DFT (PBE) predicts that MgCdZn4O6 (P3m1) has a hole mass (harmonic mean over directions) of 0.647 m_e.

revPBE predicts that tantalum niobium vanadium oxide (TaNbV2O10) (Pm, #6) (+1% uniaxial strain along [010]) has a hole mass (harmonic mean over directions) of 2.489 m_e.

DFT (PBEsol) gives indium aluminum nitride (InAl5N6) (Cm, #8) (-0.5% uniaxial strain along [100]) (remark: doubtful) a hole mass (harmonic mean over directions) of 0.898 m_e.

DFT (r2SCAN) gives ordered Sc0.75Al0.25N (Pm, #6) (on the lattice of In3AlN4) (remark: doubtful) a hole mass (harmonic mean over directions) of 2.493 m_e.

DFT-LDA predicts that YSiGeNbS8 (I-4m2, #119) has a hole mass (harmonic mean over directions) of 1.036 m_e, a shear modulus (Hill average) of 35.67 GPa, a Young's modulus (Hill average) of 94.36 GPa, an elastic constant C11 of 150.8 GPa and an elastic constant C12 of 31.39 GPa.

LAK predicts that lutetium yttrium aluminum oxide (LuYAl2O6) (R32, #155) has a hole mass (harmonic mean over directions) of 0.953 m_e.

DFT (PBEsol) gives a sheet of HfSSe (+3.2% uniaxial strain along a shortest lattice vector) a hole mass (harmonic mean over directions) of 0.193 m_e, an energy relative to the unstrained cell of 8.530 meV/atom and a uniaxial stress, positive in tension of 2.214 N/m.

DFT (r2SCAN) predicts that Fe2Se3O9 (P6_3/m, #176) (+1.5% uniaxial strain along [0001]) (remark: not the ground state; doubtful) has a hole mass (harmonic mean over directions) of 3.295 m_e.

r²SCAN+D3(BJ) gives Al4B4N7P (Pmm2) a hole mass (harmonic mean over directions) of 1.099 m_e.

DFT (PBE) gives a 2D form of zirconium molybdenum oxide (ZrMo2O8) (remark: doubtful) a hole mass (harmonic mean over directions) of 5.781 m_e.

DFT-LDA predicts that CSi3O8 (P3m1) (remark: doubtful) has a hole mass (harmonic mean over directions) of 1.353 m_e.

DFT (PBE) predicts that ordered ZnTe0.75S0.25 (P-43m, #215) (-2.4% biaxial strain in the (001) plane, other dimensions held) has a hole mass (harmonic mean over directions) of 0.224 m_e.